Calculated properties

trigonal TaSi2C3 (P3m1, no. 156)
functional: PBEsol
heat of formation: 0.00 eV atom⁻¹

tetragonal GaAl2As2Sb (I-4m2, no. 119)
functional: r2SCAN
heat of formation: -0.41 eV atom⁻¹

Ti3WAl2C2 (P3m1)
functional: PET-MAD-S 1.6 (machine-learned potential)
heat of formation: -0.67 eV atom⁻¹

trigonal TiVCN (P3m1, no. 156)
functional: AM05
remark: doubtful: it includes the strain energy of another functional's geometry
heat of formation: -0.76 eV atom⁻¹

monoclinic YScTa2O8 (P2, no. 3)
functional: PBEsol
heat of formation: -3.31 eV atom⁻¹

cubic Cs4IBr3 (Im-3m, no. 229)
functional: PET-OMAD-S (machine-learned potential)
heat of formation: -1.82 eV atom⁻¹

half-Heusler HfPdSn (F-43m)
functional: PBEsol
heat of formation: -0.77 eV atom⁻¹

cubic AlB3N4 (P-43m, no. 215)
functional: PET-OMAD-S (machine-learned potential)
heat of formation: -1.11 eV atom⁻¹